Calculations on Li2NiIn (#216) with r2SCAN yield a magnetic moment of 0.00 μB per atom.
With r2SCAN+rVV10, we obtain for marcasite-type RuAs2 a frequency of the strongest Raman line of 152 cm⁻¹, a scattering efficiency of the strongest Raman line above 50 cm⁻¹ of 2244.6 10⁻⁹ per cm and steradian, a scattering efficiency of all the Raman lines above 50 cm⁻¹, longitudinal ones aside of 6647.5 10⁻⁹ per cm and steradian, a share of the strongest Raman line in the area of all above 50 cm⁻¹, longitudinal ones aside of 34 % and a highest vibration at Γ, without the longitudinal shift of 306 cm⁻¹.
Calculations on Ca3Cu2Zn2P4 (#164) with r2SCAN yield a static dielectric constant of 18.0.
Calculations on γ-PdCl2 (P21/c) with r2SCAN+rVV10 yield a calculated Kane energy of the transition across the least direct gap of 0.00 eV.